NbBeAlH8 (No. 111) was studied in r2SCAN, where its crystal density equals 2.35 g/cm³, its energy relative to competing phases equals 245 meV per atom, its cohesive energy per atom equals 2.84 eV/atom and its density of states at the Fermi energy equals 0.11 per eV per atom. Within r2SCAN, Pd3Pb2S2 (R-3m) is found to have a crystal density of 9.03 g/cm³, an energy relative to competing phases of 9 meV per atom and a density of states at the Fermi energy of 0.26 per eV per atom. In the lab, Pd3Pb2S2 (laflammeite, monoclinic) shows a density of 9.41 g/cm³ (natural mineral, calculated from X-ray cell).